DFT results

## W2Mo (space group Cmcm), (001) surface, 6.7 Å film
LDA (VWN) results
remark: doubtful
average DOS within approximately ±0.2 eV of the Fermi level: 0.904 states/eV per atom

## La6GeSe5 (010) surface (space group C2/m, #12), 6.4 Å slab
DFT-PBEsol results
average DOS within approximately ±0.2 eV of the Fermi level: 0.424 states/eV per atom